Simulation summary

Task: estimate the HSE06 with spin–orbit coupling result for the InGaP (In fraction 0.8125)/In0.75Al0.25As0.0625P0.9375 heterojunction, coherently strained to (110)-oriented InP.
Answer: electron barrier from the first layer into the second 0.249 eV, hole barrier from the first layer into the second 0.073 eV, computed first layer's gap 1.310 eV and computed second layer's gap 1.632 eV